[DFT-HSE06] Ag1 Pd1 Zr1 (10-10) [P6_3/mmc], film 12.3 angstroms in thickness: work function = 3.26 eV